[MS0] TiZr3N4H4 (space group I4mm, no. 107) (remark: doubtful: it includes the strain energy of another functional's geometry): ZrNH–TiNH mixing energy (P4/nmm endmembers as reference) = 13.16 meV per atom